DFT results

1. p(2×1)-O/Mo(110) (0.5 ML, threefold hollow), Br atom (bonded to Hf, and to Mo of the surface) of intact adsorbed HfBr4, 0.89 nm⁻² coverage: r2SCAN+rVV10 (remark: partly dissociated, with a bond stretched by over 18%) length of the Br–Hf bond 2.66 Å, Br–Mo(surf) bond length 2.73 Å, height along the surface normal, measured from the adsorbate-free slab's topmost heavy atom 1.6 Å